First-principles data

Zr3VCo2 [Fmm2] was studied in PET-OMat-S (machine-learned potential) (remark: doubtful: the cell and its end members may not have kept one structure), where its enthalpy of mixing ΔH_mix from the I4/mcm end members V2Co and Zr2Co equals 81.07 meV per atom. Within r2SCAN meta-GGA, CoVZr [Imma, orthorhombic] (remark: doubtful: the cell and its end members may not have kept one structure) is found to have an enthalpy of mixing ΔH_mix from the I4/mcm end members V2Co and Zr2Co of -66.59 meV per atom.